Calculated properties

According to GFN1-xTB (tight binding), B2AsN (space group P-4m2) ((001) in-plane biaxial strain of +1.5%, no out-of-plane cell relaxation) has a strain-induced change in total energy of 6.677 meV/atom and an average of the two in-plane principal stresses (tension taken as positive) of 7.203 GPa.
According to PBEsol, MgCd2Hg2Se5 (space group I-4m2) (-1.2% uniaxial strain along [110]) has a strain-induced change in total energy of 0.297 meV/atom and a stress along the uniaxial loading direction (positive for tension) of -0.278 GPa.
According to LDA, PbSnSe2 (space group P4/mmm) ((001) biaxial strain, ε = +0.8%) has a strain-induced change in total energy of 1.534 meV/atom and an average of the two in-plane principal stresses (tension taken as positive) of 1.252 GPa.
At the r2SCAN level, germanium carbide (GeC) (space group R-3m) ((10-10) biaxial strain, ε = +1.5%) shows a strain-induced change in total energy of 7.025 meV/atom and an average of the two in-plane principal stresses (tension taken as positive) of 6.048 GPa.
At the PBEsol level, In2AlAsSb2 (space group I-4m2) ((001) in-plane biaxial strain of +4.5%, no out-of-plane cell relaxation) shows a strain-induced change in total energy of 38.13 meV/atom and an average of the two in-plane principal stresses (tension taken as positive) of 4.039 GPa.
At the WC level, wurtzite beryllium telluride ((11-20) biaxial strain, ε = -0.75%) shows a strain-induced change in total energy of 1.252 meV/atom and an average of the two in-plane principal stresses (tension taken as positive) of -1.051 GPa.
According to PET-OMAD-S (machine-learned potential), Cu3Au-type Pd3Sn ((111) in-plane biaxial strain of +1.5%, no out-of-plane cell relaxation) has a strain-induced change in total energy of 7.922 meV/atom and an average of the two in-plane principal stresses (tension taken as positive) of 5.107 GPa.
At the MACE-MPA-0 (machine-learned potential) level, NiAs-type barium oxide ((11-20) biaxial strain, ε = -1%) shows a strain-induced change in total energy of 1.632 meV/atom and an average of the two in-plane principal stresses (tension taken as positive) of -1.210 GPa.
At the r2SCAN level, AgInAt4 (space group I-4) ((001) biaxial strain, ε = +0.8%) shows a strain-induced change in total energy of 0.109 meV/atom and an average of the two in-plane principal stresses (tension taken as positive) of 0.047 GPa.
At the r2SCAN level, Al3PSb2 (space group I-4m2) (-4.5% biaxial strain in the (001) plane, other dimensions held) shows a strain-induced change in total energy of 54.25 meV/atom and an average of the two in-plane principal stresses (tension taken as positive) of -8.098 GPa.
At the BEEF-vdW level, CdHg3O4 (space group Pm) (-2% biaxial strain in the (010) plane) shows a strain-induced change in total energy of 5.493 meV/atom and an average of the two in-plane principal stresses (tension taken as positive) of -2.649 GPa.
According to PET-OMAD-S (machine-learned potential), Mg6GeO8 (space group Fm-3m) (-4.5% biaxial strain in the (001) plane) has a strain-induced change in total energy of 42.21 meV/atom and an average of the two in-plane principal stresses (tension taken as positive) of -16.71 GPa.